Computed values

| formula | system | method | remark | result |
|---|---|---|---|---|
| amorphous HfO2 with 6.7 OH per nm² | reaction Hf(NMe2)4 → HfC8H24N4(H)* (in which the surface's O-H bond parts, with what it took from the surface in brackets; Hf(NMe2)4 = tetrakis(dimethylamido)hafnium) at a full inhibitor layer of methanesulfonic acid (bound by MeSO3H + OH* → CH3SO3* + H2O; 4.2 per nm²), 1.19 nm² cell | r²SCAN+rVV10 | one patch of a glass that a learned potential made; other bonds change too | Bader partial charge on the reacting O atom in the transition-state structure -1.33 e; Bader partial charge on the reacting H atom in the transition-state structure 0.57 e; Bader partial charge on the reacting N atom in the transition-state structure -1.21 e |
| amorphous Al2O3 with 7.2 OH/nm² | reaction O-H* + MoO2Cl2 → O-MoO2Cl* + HCl at a full inhibitor layer of ethanol (bound by EtOH + OH* → C2H5O* + H2O; 5.4 per nm²), 1.11 nm² cell | r²SCAN+rVV10 | one patch of a glass that a learned potential made; the slab has a lower form | Bader partial charge on the reacting O atom in the transition-state structure -1.45 e; Bader partial charge on the reacting H atom in the transition-state structure 0.45 e; Bader partial charge on the reacting Mo atom in the transition-state structure 2.59 e; Bader partial charge on the reacting Cl atom in the transition-state structure -0.55 e |
| amorphous SiO2 with 4.1 OH/nm² | reaction O-H* + Ru(C6H6)(chd) → O-Ru(C6H6)(chd·H)* (Ru(C6H6)(chd) = (benzene)(1,3-cyclohexadiene)ruthenium) at a full inhibitor layer of acetic acid (bound by AcOH + OH* → C2H3O2* + H2O; 3.4 per nm²), 1.45 nm² cell | r²SCAN+rVV10 | a spectator ligand has slipped on or left its metal; one patch of a glass that a learned potential made; the slab has a lower form | Bader partial charge on the reacting O atom in the transition-state structure -1.43 e; Bader partial charge on the reacting H atom in the transition-state structure 0.23 e; Bader partial charge on the reacting Ru atom in the transition-state structure 0.66 e; Bader partial charge on the reacting C atom in the transition-state structure -0.08 e |
| amorphous Ta2O5 with 4.7 OH/nm² | reaction Mo(cht)(CO)3 → Mo(cht)(CO)2* + CO (Mo(cht)(CO)3 = tricarbonyl(cycloheptatriene)molybdenum), 1.27 nm² cell | r²SCAN+rVV10 | one patch of a glass that a learned potential made; other bonds change too; the slab has a lower form | Bader partial charge on the reacting O atom in the transition-state structure -1.25 e; Bader partial charge on the reacting Mo atom in the transition-state structure 1.50 e; Bader partial charge on the reacting C atom in the transition-state structure 1.08 e |
| fluorinated monoclinic ZrO2(-111), with 18.0 F per nm² | etch step HF(g) → F (on 1 Zr) + H (on 1 O) (HF splitting its H-F bond, starting over Zr and O), 1.33 nm² cell | r²SCAN+rVV10 | the surface is metastable, as it has a lower form; charges from the smooth valence density | q_Bader(reacting O) at the TS -1.36 e; q_Bader(reacting Zr) at the TS 2.81 e; q_Bader(reacting F) at the TS -0.67 e; q_Bader(reacting H) at the TS 0.71 e |
| amorphous TiO2 with 4.1 OH/nm² | reaction HfCpCl3 → Hf(C5H5)Cl2* + Cl* (HfCpCl3 = trichloro(cyclopentadienyl)hafnium), 1.46 nm² cell | r²SCAN+rVV10 | one patch of a glass that a learned potential made; the saddle may be that of another motion | Bader partial charge on the reacting O atom in the transition-state structure -1.22 e; Bader partial charge on the reacting Ti atom in the transition-state structure 2.33 e; Bader partial charge on the reacting Hf atom in the transition-state structure 2.46 e; Bader partial charge on the reacting Cl atom in the transition-state structure -0.66 e |
| clean Ru(0001) surface | reaction [C5H6O2]H* + HfCl4 → [C5H6O2]HfCl3* + HCl at a full inhibitor layer of acetylacetone (enol) (bound by Hacac → C5H7O2* + ½ H2; 2.5 per nm²), 1.57 nm² cell | r²SCAN+rVV10 | - | Bader partial charge on the reacting O atom in the transition-state structure -1.26 e; Bader partial charge on the reacting H atom in the transition-state structure 0.42 e; Bader partial charge on the reacting Hf atom in the transition-state structure 2.53 e; Bader partial charge on the reacting Cl atom in the transition-state structure -0.41 e |
| β-Si3N4(0001) with 6.0 OH/nm² and 6.0 NH/nm² | reaction O-[C3H9Si]* + HfCl4 → O-HfCl3* + [C3H9Si]Cl at a full inhibitor layer of (dimethylamino)trimethylsilane (bound by SiMe3(NMe2) + H* → SiC3H9* + C2H7N; 2.0 per nm²), 1.50 nm² cell | r²SCAN+rVV10 | the slab has a lower form | Bader partial charge on the reacting O atom in the transition-state structure -1.55 e; Bader partial charge on the reacting Si atom in the transition-state structure 2.85 e; Bader partial charge on the reacting Hf atom in the transition-state structure 2.57 e; Bader partial charge on the reacting Cl atom in the transition-state structure -0.65 e |